DFT results

Crystal & Space group & Functional & E$_{form}$ [eV atom⁻¹] \\
\hline
Cd$_{2}$SbBr$_{2}$ & P2$_{1}$, #4 & r2SCAN & -0.68 \\